DFT results

titanium tantalum nitride (TiTaN2) [P63/mmc]
functional: r2SCAN, from the Fermi surface
mean intraband plasma frequency: 4.25 eV

Cu2Zn3Ga [P-3m1]
functional: r2SCAN, from the Fermi surface
mean intraband plasma frequency: 7.81 eV